First-principles data

orthorhombic HfZnGaAl (Pmmm) was studied in DFT (r2SCAN), where its ΔEf equals -0.43 eV atom⁻¹.

Within r2SCAN+U+rVV10, orthorhombic RbCuCl3 (rubidium copper trichloride) (Pbcn) is found to have a ΔEf of -1.38 eV atom⁻¹.

monoclinic C4H7N3O6 (P2_1/c) was studied in r2SCAN+rVV10, where its ΔEf equals -0.39 eV atom⁻¹.

Within DFT (r2SCAN), Mg14CoSb (P-6m2) is found to have a ΔEf of 0.03 eV atom⁻¹.

monoclinic Ra2P2S6 (P2_1/c) was studied in r2SCAN+rVV10, where its ΔEf equals -1.37 eV atom⁻¹.

Within DFT (r2SCAN), rhombohedral CsTc(PO4)2 (R-3) is found to have a ΔEf of -2.15 eV atom⁻¹.

tetragonal C16H40CuN14 (I4/m) was studied in r2SCAN+rVV10, where its ΔEf equals -0.04 eV atom⁻¹.

Within r2SCAN+rVV10, trigonal Ca3Te2S (P-3m1) is found to have a ΔEf of -2.07 eV atom⁻¹.

trigonal Ta3MoMn8 (P3m1) was studied in DFT (r2SCAN), where its ΔEf equals -0.05 eV atom⁻¹.

Within DFT (r2SCAN), rhombohedral BaNi12B6 (R-3m) is found to have a ΔEf of -0.32 eV atom⁻¹.

trigonal SrBiPtO6 (P312) was studied in DFT (r2SCAN), where its ΔEf equals -1.32 eV atom⁻¹.

Within r2SCAN+rVV10, monoclinic C34H18O2 (C2) is found to have a ΔEf of -0.01 eV atom⁻¹.

Within DFT (r2SCAN), hexagonal BaPd2In9 (P6/mmm) is found to have a ΔEf of -0.39 eV atom⁻¹.

monoclinic PdCr2Ta4Se12 (C2/m) was studied in r2SCAN+rVV10, where its ΔEf equals -0.80 eV atom⁻¹.

triclinic C14H17N3O4 (P-1) was studied in r2SCAN+rVV10, where its ΔEf equals -0.24 eV atom⁻¹.

triclinic BaPuO4(OH)·H2O (P-1) was studied in r2SCAN+U, where its ΔEf equals -2.06 eV atom⁻¹.